Calculated properties

gaseous AlC12H26NO3 in the saturated vapor over solid Al2(C11H23NO3)2(Me)2 (C11H23NO3 has SMILES COCCN(CC(C)(C)[O-])CC(C)(C)[O-]), molecular crystal, space group P-1, 1 formula unit per primitive cell by r2SCAN+rVV10//rev-vdW-DF2 (remark: the same calculation in rev-vdW-DF2 missed its lab check on differences between like compounds; melting and decomposition are ignored) → mole fraction at the temperature giving a vapor pressure of 1 Torr 0.014
CH3CH2O on Me-amd-precovered Rh(111) (2.5 Me-amd/nm²), 1.57 nm² cell, Me-amd: N,N'-dimethylacetamidinate by r2SCAN+rVV10//rev-vdW-DF2 (remark: the same calculation in rev-vdW-DF2 missed its lab check on clean surfaces; the slab's lower magnetic state isn't used) → formation energy w.r.t. CH4(g) + H2O(g) + H2(g) 1.22 eV
initially clean GaN(10-10) after adsorption of 8.1 Cl atoms per nm², reaction HCl(g) → Cl(surface) + 1/2 H2(g), 0.99 nm² cell by rev-vdW-DF2//r2SCAN+rVV10 (remark: not checked against measurements; a rebuilt layer, which a real surface needn't reach) → integral reaction energy at this coverage, averaged from zero coverage -0.63 eV
F⁻-mediated scission, with NH4⁺ present, of the Ge-Ge σ bond in GeH(OH)2-GeH3 in water (cluster model of germanium), 3 further explicit waters, etchant at 1 mol/L, its parts already together, direct path with no adduct by B3LYP-D4/C-PCM (remark: this method missed its lab check; ωB97M-V's barriers for Ge and SiGe are far above those from measured etch rates) → Gibbs free energy increase at 25 °C between the two points that define the ωB97M-V barrier 130.2 kJ/mol
MgO [Fm-3m], Pb on Mg's site, charge 0, atom: O with 5 Mg at 1.95 to 2.16 Å and 1 Pb at 2.34 Å, 2.3 Å from the defect by r2SCAN ΔSCF (remark: such values missed their lab check) → change in oxygen 1s binding energy from its perfect-crystal value -0.57 eV, O 1s BE shift due to initial-state effects, relative to the perfect lattice -0.11 eV, final-state term of the O 1s CLS (referenced to the defect-free bulk) -0.46 eV
SiH2I2* → SiH2I* + I* step on CsCl-type RuSi(110) with Ru/Si termination and a CO precoverage of 6.2 nm⁻², 0.97 nm² cell by r2SCAN+rVV10//rev-vdW-DF2 (remark: the same calculation in rev-vdW-DF2 missed its lab check on clean surfaces' barriers; the saddle has no imaginary mode on a rigid slab; the clean surface's value is doubtful) → transition-state destabilization relative to the clean surface, both energies referenced to the gas (positive = less stable) 1.87 eV
the aqueous cleavage of the Si-N bond of SiF3-NHSiF3 (a cluster model of silicon nitride) by F⁻, 3 further explicit waters, etchant at 1 mol/L, associative path by ωB97M-V/C-PCM//B3LYP-D4 (remark: this method missed its lab check) → free energy of the Si–F bond-forming transition state TS1 relative to the isolated reactants at 25 °C 20.0 kJ/mol, Gibbs free energy of the first intermediate (adduct) relative to the separated reactants at 25 °C -56.9 kJ/mol, ΔG‡(TS2) with respect to the separated reactants for Si–O bond formation at 25 °C -37.1 kJ/mol, relative Gibbs energy of the adduct INT2 (25 °C, separated reactants as zero) -45.1 kJ/mol, Gibbs free energy change at 25 °C from the separated reactants to the third transition state (3 H transfers) 0.7 kJ/mol, ΔG(INT3, adduct) vs. separated reactants at 25 °C -57.9 kJ/mol
gaseous Se(NH2)(NEtMe), name: amido(ethylmethylamido)selenium by G0W0@ωB97X-D3(BJ)//ωB97X-D3(BJ) → BE of occupied level 7 (levels counted from the highest, degeneracies grouped) 13.8 eV, BE of occupied level 8 (levels counted from the highest, degeneracies grouped) 14.5 eV, BE of occupied level 9 (levels counted from the highest, degeneracies grouped) 15.3 eV, BE of occupied level 10 (levels counted from the highest, degeneracies grouped) 15.6 eV, BE of occupied level 11 (levels counted from the highest, degeneracies grouped) 16.0 eV, BE of occupied level 12 (levels counted from the highest, degeneracies grouped) 16.8 eV
Mo(PF3)6 on Si-terminated tetragonal MoSi2(112) with 19.4 preadsorbed Mo atoms per nm², 1.65 nm² cell by optB88-vdW//rev-vdW-DF2 (remark: the same calculation in rev-vdW-DF2 missed its lab check on clean surfaces) → ΔE_ads (negative for stable adsorption) -1.00 eV
MoCl5 on the bare (110) surface of rutile TiO2, coverage 0.87 per nm², intact by r2SCAN+rVV10 (remark: at best metastable, as a reacted form is lower in r2SCAN+rVV10) → surface distortion energy 0.10 eV, deformation energy of the adsorbate 0.05 eV, adsorbate-slab interaction energy, excluding deformation energies -1.17 eV, nonlocal correlation contribution to the adsorption energy (dispersion) -0.49 eV, change in zero-point energy upon adsorption 0.03 eV, highest harmonic wavenumber of the adsorbate 474 1/cm
antipolar Pbca phase of Hf0.5Zr0.5O2 with Er substituted on 6.25% of the cation sites and 1.56% of the O sites vacant for charge compensation, clamped to the polar phase's (111) plane at +2% biaxial strain, in its own lowest orientation, one quasi-random Hf15Zr15Er2O63 cell by r2SCAN+rVV10 (remark: not checked against measurements) → energy relative to the polar orthorhombic Pca2_1 film -9.1 meV per formula unit
cubic AlOs [Pm-3m], La_{Os} by optB86b-vdW on r2SCAN geometries (remark: not checked against measurements) → solution energy of La relative to bulk La and bulk Os 2.75 eV
Ti-doped InP (F-43m, 6.1×10²⁰ cm⁻³, 3.12% of In sites substituted), periodic array of neutral dopants, at the undoped r2SCAN+rVV10 lattice, site symmetry -42m, no spin-orbit coupling by r²SCAN (remark: not checked against measurements; another form is close in energy, and other methods may prefer it; other states lie between the host-like edges) → calculated change in the gap between the host-like VBM and CBM on doping 0.156 eV
the aqueous cleavage of the Al-As bond of Al(OH)2(H2O)-AsH2 (a cluster model of AlAs) by H3PO4, 3 further explicit waters, etchant at 1 mol/L, a path on which the metal first binds the new group by LC-ωPBE-D3(BJ)/SMD//B3LYP-D4 (remark: this method missed its lab check; in ωB97M-V/SMD it lies below a neighboring minimum, so is no barrier from that side; includes the metal's uptake of water; the metal may hold too few waters) → ΔG_TS4 relative to the sum of the isolated reactants (Al-As scission, T = 25 °C) -72.0 kJ/mol
SiO2/GaN structure with polar interfaces, Si atom (bonded to 3 O at 1.57 to 1.67 Å and 1 N at 1.80 Å; 2.1 Å from the defect's centre; 1.1 Å into the amorphous SiO2 from the interface at the N face (000-1) of GaN) at an O vacancy (charge +2; 1.3 Å into the amorphous SiO2 from the interface at the N face (000-1) of GaN) in a stack by HSE06 ΔSCF (remark: atoms' shifts narrowly missed their lab check; one small model of the interface; includes a wider rearrangement of the stack; the frozen core made Si's shifts 12% too large in test molecules) → ΔBE (Si 2p, same atom, with defect minus without) 1.37 eV
amorphous InGaZnO_x (In/Ga/Zn molar ratio 1/3/6), Zn atom (neighbours O at 1.91, 1.93, 2.07 and 2.11 Å; nearest metal Zn at 2.88 Å; 6.22 Å from the defect) at an O vacancy holding one H (charge 0; as H on metal; the missing O was bonded to 1 In, 1 Ga and 2 Zn; nearest metals Ga at 1.9 Å, Zn at 2.0 Å, Zn at 2.3 Å, In at 2.8 Å and Ga at 3.6 Å) by HSE06 on r2SCAN geometries (remark: not checked against measurements; a learned potential made the glass; it may ionize in a larger cell; the isotropic part lacks core polarization; this form is never the stable one in HSE06) → isotropic ⁶⁷Zn hyperfine coupling constant 26.8 MHz, ⁶⁷Zn hyperfine principal value (smallest in magnitude) 25.0 MHz, ⁶⁷Zn hyperfine coupling Ayy (intermediate-magnitude principal value) 25.6 MHz, largest-magnitude principal component of the zinc-67 hyperfine interaction 29.7 MHz
aqueous cleavage of the Si-O bond of Si(OH)2-O in the ring Si(OH)2O(SiH2O)4 (a cluster model of SiO2) by F⁻ with NH4⁺, 3 further explicit waters, etchant at 1 mol/L, its parts already together, associative path by PBE0-D3(BJ)/SMD//B3LYP-D4 (remark: this method missed its lab check) → free energy of activation ΔG_act (25 °C, max. rise from reactants or any prior minimum) 58.5 kJ/mol, log10(k_Eyring/s⁻¹) per bond at 25 °C with 1 mol/L pre-associated etchant 2.6
gaseous SbMe2(NEt2)⁺, doublet, cation of: (diethylamido)dimethylantimony by ωB97X-D3(BJ) → zero-point energy 5.798 eV
interstitial C at the Σ5 (310)[001] symmetric tilt grain boundary in θ-CuAl2, 2.2 solute atoms per nm² by LAK + Landauer transport (remark: the same calculation in r2SCAN missed its lab check on pure metals' clean boundaries; may include another fault beside the boundary; may not be converged) → ΔγGB (specific resistance change from the clean GB) 0.398 fΩ m², area-specific resistance 0.922 fΩ m², average reflection probability R 45.6 %, Landauer conductance per unit cross-sectional area 0.4939 ×10¹⁵ S/m²
rhombohedral GaInO4Zn [R3m], P_{O}, ordered model, (3 Ga + 1 Zn)-coordinated O site, charge +1, P relaxed off the site, no free-carrier scattering, 1e20 defects/cm³ by PBEsol (partly with r2SCAN force constants) + T-matrix and Boltzmann transport (remark: the same calculation in r2SCAN missed its lab check on dopants that give free carriers; the defect's scattering is probably a little low; the real, disordered material conducts heat much less well) → lattice thermal conductivity along the c axis at 300 K 13.7 W m-1 K-1
LaAlO3 (amorphous), reaction Al-O + NH3 → Al-NH2 + H-O of one molecule with one Al-O bond, at one 1.79 Å bond picked as typical, with the attacked Al bonded to 4 O, and the leaving O to 2 Al and 1 La at angles of 93° and 126° to the bond by transition-state theory on r2SCAN+rVV10 (remark: not checked against measurements; a learned potential made the glass; other bonds change too; the search is unsure in glasses with a metal; the attacked bond doesn't fully break; includes a lasting rearrangement of the glass; no tunnelling or back reaction) → log₁₀ k_eff (effective rate per bond in s⁻¹, equilibrium with 1 bar gas, 400 °C) -11.6, log₁₀ k_eff (effective rate per bond in s⁻¹, equilibrium with 1 bar gas, 900 °C) -4.5
W in fcc Cu (at the Σ3 (112)[1-10] STGB), substituting for Cu, 3.19 solute atoms per nm² by PBEsol + Landauer transport (remark: the same calculation in r2SCAN missed its lab check on pure metals' clean boundaries; may not be converged) → ΔγGB (specific resistance change from the clean GB) 1.02 fΩ m², area-specific resistance 1.12 fΩ m², average reflection probability R 55.9 %, Landauer conductance per unit cross-sectional area 0.4981 ×10¹⁵ S/m²
Si(110):H (1 H per top Si) + 0.8 HCl/nm², recoil ejection of Cl from the surface, kick along the outward normal to the Cl atom, which has 1 Cl-Si bond to the surface and lies 0.85 Å below the highest atom, 1.25 nm² cell at 0 K by r²SCAN (remark: this method missed its lab check on differences between elements' cohesive energies) → single-point removal energy of neutral Cl with no geometry optimization 4.13 eV
wurtzite AlN [P63mc], vanadium (V, which isn't a vacancy) on Al's site, net spin 0 μB at charge +2 and 1 μB at charge +1 by HSE06 (remark: such barriers missed their lab check, and real ones can be far lower) → classical hole trapping barrier from configuration-coordinate potential energy curves, defect charge +1 before capture 0.11 eV, Marcus barrier for hole capture in charge state +1 0.09 eV